Computed values

compound & symmetry & system & method & remark & substitutional energy [eV] \\
\hline
BSb & F-43m & C dopant on a B site (CB), substitution level 1/27 & PET-OMat-S+D3(BJ) (machine-learned potential) & - & 1.88 \\
GaAl5N6 & P31m & As substituting for N (site 1 of 3), 1 in 18 & PBE & - & 4.68 \\
In$_3$Ni$_2$ & P-3m1 & Cd dopant on an In site (CdIn) (11-fold site), substitution level 1/18 & PET-OMAD-S (machine-learned potential) & - & 0.22 \\
NbMoS2Se2 & P-6m2 & In substituting for Nb, 1 in 4 & rev-vdW-DF2 & doubtful: it includes the strain energy of another functional's geometry & 4.00 \\
PbLa$_2$S$_4$ & I-42d & Au dopant on a Pb site (AuPb), substitution level 1/4 & PBE & - & 2.74 \\
Zn2STe & R3m & Cu substituting for Zn (next to 3 S and 1 Te), 1 in 14 & PBE & doubtful: it includes the strain energy of another functional's geometry & 1.08 \\
ordered Ga$_{0.5}$Al$_{0.5}$N & P1 & As dopant on a N site (AsN) (site 3 of 6), substitution level 1/12 & PET-OMat-S (machine-learned potential) & - & 4.52 \\
w-BN & - & P dopant on a N site (PN), substitution level 1/24 & MACE-MPA-0 (machine-learned potential) & - & 8.35 \\
CdSnSe$_2$ & P4/mmm & Al dopant on a Cd site (AlCd), substitution level 1/8 & PET-OMat-S (machine-learned potential) & - & 0.05 \\
clausthalite (PbSe) & - & I dopant on a Se site (ISe), substitution level 1/16 & r2SCAN & doubtful & 0.45 \\
Ca$_5$Si$_3$ & Fmmm & Ni dopant on a Si site (NiSi) (8-fold site), substitution level 1/12 & r2SCAN & - & 2.29 \\
LiGaSe2 & P-4m2 & Cd substituting for Li, 1 in 8 & r2SCAN+D4 & doubtful: it includes the strain energy of another functional's geometry & 2.42 \\
ordered Si$_{0.125}$Ge$_{0.875}$ & Amm2 & As dopant on a Ge site (AsGe) (site 2 of 5), substitution level 1/28 & vdW-DF-cx & doubtful: it includes the strain energy of another functional's geometry & 0.47 \\
ZnN$_2$O$_6$ & Pa-3 & In dopant on a Zn site (InZn), substitution level 1/4 & PBE & doubtful: it includes the strain energy of another functional's geometry & 1.67 \\
Al$_3$NPAs & Imm2 & Ge dopant on an Al site (GeAl) (site 1 of 3), substitution level 1/15 & PET-OMat-S (machine-learned potential) & - & 1.11 \\
MgGeP$_2$ & Pna2$_1$ & Si dopant on a Ge site (SiGe), substitution level 1/8 & PBE & - & -0.45 \\
Mo$_3$WSSe$_7$ & P3m1 & Bi dopant on a Se site (BiSe) (site 1 of 7), substitution level 1/21 & PBE & doubtful: it includes the strain energy of another functional's geometry & 2.08 \\
rock-salt HfC & Fm-3m & Zr dopant on a Hf site (ZrHf), substitution level 1/16 & PBEsol & doubtful & 0.11 \\
cubic La$_2$O$_3$ & Ia-3 & Y dopant on a La site (YLa) (site 2 of 2), substitution level 1/16 & PBEsol & - & -0.29 \\
HfSiC$_2$ & P3m1 & Al dopant on a Si site (AlSi) (site 2 of 2), substitution level 1/8 & MACE-MPA-0+D3(BJ) (machine-learned potential) & - & 0.77 \\
GeCS4 & I-4 & Al substituting for Ge, 1 in 5 & PET-OMat-S (machine-learned potential) & - & -1.20 \\
NbScSi$_4$ & I4/mmm & Mo dopant on a Nb site (MoNb), substitution level 1/4 & PET-OMAD-S (machine-learned potential) & - & 0.99 \\
Na$_2$O & Fm-3m & Mg dopant on a Na site (MgNa), substitution level 1/32 & SevenNet-l3i5+D3(BJ) (machine-learned potential) & - & -1.44 \\
ordered Ge$_{1.5}$Si$_{1.5}$N$_4$ & Imm2 & Bi dopant on a Ge site (BiGe) (4-fold site), substitution level 1/6 & r2SCAN & - & 5.14 \\
pyrite-type AuSb$_2$ & - & As dopant on a Sb site (AsSb), substitution level 1/16 & optB88-vdW & doubtful: it includes the strain energy of another functional's geometry & 0.19 \\
ordered MoS$_{0.5}$Se$_{1.5}$ & P3m1 & Br dopant on a Se site (BrSe) (site 2 of 3), substitution level 1/12 & MACE-MPA-0 (machine-learned potential) & doubtful: it includes the strain energy of another functional's geometry & 0.69 \\
gahnite (Al$_2$ZnO$_4$) & - & In dopant on an Al site (InAl), substitution level 1/8 & rev-vdW-DF2 & doubtful: it includes the strain energy of another functional's geometry & 4.92 \\
Tl2SbBi & P4/mmm & Se substituting for Bi, 1 in 8 & optB88-vdW & doubtful: it includes the strain energy of another functional's geometry & -0.29 \\
AlGa$_2$N$_3$ & P3m1 & C dopant on a N site (CN) (next to 3 Al and 1 Ga), substitution level 1/12 & PBE & - & 4.12 \\
ordered Si$_{0.5}$Ge$_{0.5}$ & P3m1 & Al dopant on a Si site (AlSi), substitution level 1/18 & PBEsol & doubtful: it includes the strain energy of another functional's geometry & 0.40 \\
δ-TiH2 & Fm-3m & Mn substituting for Ti, 1 in 8 & TPSS & doubtful: it includes the strain energy of another functional's geometry & 1.75 \\
MgAl2O4 & I41/amd & Sb substituting for Mg, 1 in 4 & PET-OMat-S (machine-learned potential) & - & 7.47 \\